First-principles data

monoclinic Ga2O3, Li–N defect pair (Li_Ga–N_O), charge +1, spin 1, on the Ga site with 4 O at a mean 1.84 Å and the O site with 3 Ga at a mean 1.91 Å, about C1 symmetry, nucleus: O with 3 Ga at 1.80 to 1.95 Å, 2.67 Å from the atom with the most spin
functional: PBEsol on HSE06 geometries
isotropic ¹⁷O hyperfine coupling a: -1.09 MHz
axial ¹⁷O hyperfine coupling b (A∥ = a + 2b): -2.96 MHz
quadrupole coupling eQVzz/h of ¹⁷O: 5.14 MHz
net spin on the atom (in its Voronoi cell): 0.034 electrons

monoclinic ZrO2 [P21/c], Ge on Zr's site next to Sc on Zr's site, charge 0, spin 1/2, about C1 symmetry, nucleus: O with 3 Zr at 2.11 to 2.17 Å and 1 O at 2.16 Å, 2.16 Å from the atom with the most spin
functional: DD-PBE0 on HSE06 geometries
remark: a lower, rearranged state exists
isotropic ¹⁷O hyperfine coupling a: -64.6 MHz
axial ¹⁷O hyperfine coupling b (A∥ = a + 2b): -69.4 MHz
quadrupole coupling eQVzz/h of ¹⁷O: -5.91 MHz
net spin on the atom (in its Voronoi cell): 0.423 electrons

bixbyite Y2O3, F–vacancy defect pair (F_O–V_Y), charge -1, spin 1/2, on the Y site with 6 O at a mean 2.28 Å, about C1 symmetry, nucleus: O with 4 Y at 2.27 to 2.37 Å, 2.76 Å from the atom with the most spin
functional: PBEsol on HSE06 geometries
remark: this charge is never the stable one
isotropic ¹⁷O hyperfine coupling a: -4.57 MHz
axial ¹⁷O hyperfine coupling b (A∥ = a + 2b): -12.7 MHz
quadrupole coupling eQVzz/h of ¹⁷O: -0.95 MHz
net spin on the atom (in its Voronoi cell): 0.082 electrons

zircon (ZrSiO4), La–vacancy defect pair (La_Zr–V_O), charge +2, spin 1/2, about C1 symmetry, nucleus: O with 1 Si at 1.64 Å and 2 Zr at 2.13 to 2.28 Å, 2.7 Å from the atom with the most spin
functional: r2SCAN on HSE06 geometries
remark: the defect's images may have set the spin's place; in a test radical the isotropic part was over 25% off the all-electron value
isotropic ¹⁷O hyperfine coupling a: -5.60 MHz
axial ¹⁷O hyperfine coupling b (A∥ = a + 2b): -2.71 MHz

antiferrodistortive SrTiO3, Pt atom occupying a Ti lattice site (Pt_Ti), charge -1, spin 1/2, about C1 symmetry, nucleus: O with 1 Ti at 1.88 Å, 1 Pt at 2.01 Å and 3 Sr at 2.63 to 2.90 Å, 2.01 Å from the atom with the most spin, mean of 2 alike
functional: PBEsol on HSE06 geometries
remark: some of the distortion may be the host's own
isotropic ¹⁷O hyperfine coupling a: -12.6 MHz
axial ¹⁷O hyperfine coupling b (A∥ = a + 2b): -2.32 MHz
quadrupole coupling eQVzz/h of ¹⁷O: -5.29 MHz
net spin on the atom (in its Voronoi cell): 0.014 electrons

HfZrO4 [Pc], F–Y defect pair (F_O–Y_Zr), polar orthorhombic phase, Hf and Zr in alternate (001) planes, charge +1, spin 1/2, on the O site with 1 Hf and 2 Zr at a mean 2.11 Å, about C1 symmetry, nucleus: O with 2 Hf at 2.05 to 2.29 Å and 1 Zr at 2.17 Å, 2.39 Å from the atom with the most spin
functional: HSE06 hybrid DFT
remark: a lower, rearranged state exists
isotropic ¹⁷O hyperfine coupling a: -34.7 MHz
axial ¹⁷O hyperfine coupling b (A∥ = a + 2b): -42.0 MHz
quadrupole coupling eQVzz/h of ¹⁷O: -4.19 MHz
field-gradient asymmetry η: 0.45
net spin on the atom (in its Voronoi cell): 0.255 electrons
net s spin on the atom (in its PAW sphere): 0.006 electrons

α-Al2O3, Ga–O defect pair (Ga_Al–O_i), charge +1, spin 1/2, about C1 symmetry, nucleus: O with 1 O at 1.32 Å and 1 Al at 1.77 Å, part of the defect and with the most spin
functional: PBEsol on HSE06 geometries
isotropic ¹⁷O hyperfine coupling a: -18.2 MHz
axial ¹⁷O hyperfine coupling b (A∥ = a + 2b): -79.8 MHz
quadrupole coupling eQVzz/h of ¹⁷O: 14.0 MHz
net spin on the atom (in its Voronoi cell): 0.437 electrons

HfSiO4 [I4_1/amd], Al–La defect pair (Al_Si–La_Hf), charge -1, spin 1/2, about C1 symmetry, nucleus: O with 1 Al at 1.75 Å and 2 Hf at 2.05 to 2.80 Å, with the most spin
functional: r2SCAN on HSE06 geometries
remark: in a test radical the isotropic part was over 25% off the all-electron value
isotropic ¹⁷O hyperfine coupling a: -78.6 MHz
axial ¹⁷O hyperfine coupling b (A∥ = a + 2b): -101 MHz

rutile TiO2 [P42/mnm], Os on Ti's site, charge -1, spin 1/2, about C2h symmetry, nucleus: O with 2 Ti at 1.94 to 1.95 Å and 1 Os at 2.00 Å, 2.0 Å from the atom with the most spin, mean of 2 alike
functional: DD-PBE0 on HSE06 geometries
isotropic ¹⁷O hyperfine coupling a: 2.09 MHz
axial ¹⁷O hyperfine coupling b (A∥ = a + 2b): -5.43 MHz
quadrupole coupling eQVzz/h of ¹⁷O: -3.11 MHz
net spin on the atom (in its Voronoi cell): 0.045 electrons

monoclinic HfO2 [P2_1/c], Lu–W defect pair (Lu_Hf–W_Hf), charge 0, spin 1/2, about C1 symmetry, nucleus: O with 1 W at 1.93 Å and 2 Hf at 2.15 to 2.17 Å, 1.93 Å from the atom with the most spin
functional: HSE06 hybrid DFT
isotropic ¹⁷O hyperfine coupling a: 3.66 MHz
axial ¹⁷O hyperfine coupling b (A∥ = a + 2b): -5.64 MHz
net spin on the atom (in its Voronoi cell): 0.029 electrons
net s spin on the atom (in its PAW sphere): -0.001 electrons
net p spin on the atom (in its PAW sphere): 0.001 electrons

MgO [Fm-3m], B on Mg's site next to Na on Mg's site, charge +1, spin 1/2, about C1 symmetry, nucleus: O with 5 Mg at 2.02 to 2.06 Å, 3.14 Å from the atom with the most spin
functional: HSE06 hybrid DFT
isotropic ¹⁷O hyperfine coupling a: -2.61 MHz
axial ¹⁷O hyperfine coupling b (A∥ = a + 2b): -3.74 MHz
quadrupole coupling eQVzz/h of ¹⁷O: 0.80 MHz
field-gradient asymmetry η: 0.75
net spin on the atom (in its Voronoi cell): 0.021 electrons
net s spin on the atom (in its PAW sphere): 0.001 electrons

hexagonal La2O3, Ge–N defect pair (Ge_La–N_O), charge +3, spin 1/2, on the O site with 4 La at a mean 2.39 Å, about C1 symmetry, nucleus: O with 5 La at 2.42 to 2.99 Å, 3.08 Å from the atom with the most spin
functional: PBEsol on HSE06 geometries
isotropic ¹⁷O hyperfine coupling a: -5.88 MHz
axial ¹⁷O hyperfine coupling b (A∥ = a + 2b): -7.39 MHz
quadrupole coupling eQVzz/h of ¹⁷O: 0.71 MHz
net spin on the atom (in its Voronoi cell): 0.049 electrons

rutile SnO2, N–Zn defect pair (N_O–Zn_Sn), charge -2, spin 1/2, about C2v symmetry, nucleus: O with 3 Sn at 2.03 to 2.08 Å, 3.23 Å from the atom with the most spin, mean of 2 alike
functional: DD-PBE0 on HSE06 geometries
isotropic ¹⁷O hyperfine coupling a: 2.65 MHz
axial ¹⁷O hyperfine coupling b (A∥ = a + 2b): 0.29 MHz
quadrupole coupling eQVzz/h of ¹⁷O: 6.32 MHz
net spin on the atom (in its Voronoi cell): -0.003 electrons

bixbyite In2O3 [Ia-3], N on O's site next to Zn on In's site, charge +1, spin 1/2, on the In site with 6 O at a mean 2.19 Å, about C1 symmetry, nucleus: O with 1 N at 1.37 Å, 1 Zn at 2.15 Å and 1 In at 2.49 Å, 1.37 Å from the atom with the most spin
functional: DD-PBE0 on HSE06 geometries
isotropic ¹⁷O hyperfine coupling a: -28.1 MHz
axial ¹⁷O hyperfine coupling b (A∥ = a + 2b): -44.3 MHz
quadrupole coupling eQVzz/h of ¹⁷O: -10.9 MHz
net spin on the atom (in its Voronoi cell): 0.244 electrons

α-quartz SiO2 [P3_221], Zr–Zr defect pair (Zr_Si–Zr_Si), charge -1, spin 1/2, about C1 symmetry, nucleus: O with 1 Si at 1.59 Å and 1 Zr at 1.97 Å, 1.97 Å from the atom with the most spin
functional: HSE06 hybrid DFT
remark: a lower, rearranged state exists
isotropic ¹⁷O hyperfine coupling a: -11.8 MHz
axial ¹⁷O hyperfine coupling b (A∥ = a + 2b): -2.23 MHz
quadrupole coupling eQVzz/h of ¹⁷O: -2.69 MHz
field-gradient asymmetry η: 0.29
net spin on the atom (in its Voronoi cell): 0.020 electrons
net s spin on the atom (in its PAW sphere): 0.001 electrons

rutile GeO2 [P42/mnm], Al on Ge's site next to Ga on Ge's site, charge 0, spin 1, about Cs symmetry, nucleus: O with 1 Ge at 1.95 Å, 1 Al at 2.00 Å and 1 Ga at 2.06 Å, with the most spin
functional: r2SCAN on HSE06 geometries
remark: in a test radical the isotropic part was over 25% off the all-electron value
isotropic ¹⁷O hyperfine coupling a: -45.4 MHz
axial ¹⁷O hyperfine coupling b (A∥ = a + 2b): -55.5 MHz